First-principles data

DFT-LDA run on trigonal MgBeO2 [P3m1] finished: mean electron effective mass = 0.43 electron masses
SCAN run on trigonal Hf2TiO6 [P-3m1] finished: mean electron effective mass = 2.15 electron masses
r2SCAN meta-GGA run on orthorhombic ordered Ba0.5Sr0.5Hf0.5Zr0.5O3 [Pmmm], [001] axis strained uniaxially by -0.5% finished: mean electron effective mass = 0.51 electron masses
DFT (PBE) run on tetragonal Sr2CaTi2O7 [I4mm], (100) biaxial strain, ε∥ = +2.25%, ε⊥ = 0 finished: mean electron effective mass = 0.64 electron masses
DFT (PBE) run on monoclinic Zr3Si3N8 [Pm] (remark: doubtful) finished: mean electron effective mass = 1.33 electron masses
AM05 run on matlockite PbFCl finished: mean electron effective mass = 0.43 electron masses
DFT (PBEsol) run on rhombohedral MgScGaO4 [R3m] finished: mean electron effective mass = 0.41 electron masses
DFT-LDA run on orthorhombic ordered W0.75Mo0.25Se2 [Imm2], (001) plane strained biaxially by -1% (remark: doubtful) finished: mean electron effective mass = 0.47 electron masses
DFT (PBE) run on orthorhombic PbMgSSe [Pmm2] finished: mean electron effective mass = 0.12 electron masses
SCAN run on monoclinic ordered W0.5Mo0.5Se1.75Te0.25 [Pm] finished: mean electron effective mass = 0.71 electron masses
PBE+D3(BJ) run on ordered AlTe0.25Se0.5S0.25, 2D sheet finished: mean electron effective mass = 0.41 electron masses
r2SCAN meta-GGA run on Ba3ZrTi2O9 [Pmm2], +2% uniaxial strain along [001], other dimensions held finished: mean electron effective mass = 0.82 electron masses